Computed values

We ran HSE12 on a (110)-oriented surface of AlFeMn in I4mm (film 9.4 angstroms in thickness) and found that its total magnetic moment per atom is 2.00 μB/atom. We ran DFT-PBEsol on Ni3Pt4Fe2 in C2/m and found that its total magnetic moment per atom is 1.01 μB/atom. We ran DFT (r2SCAN) on the (0001) surface of Co2Ni3 in R-3m (10.0 Å film) and found that its total magnetic moment per atom is 1.17 μB/atom. We ran DFT (r2SCAN) on a (010)-oriented surface of Ir5Fe in Cm (film 4.1 angstroms in thickness) and found that its total magnetic moment per atom is 0.70 μB/atom.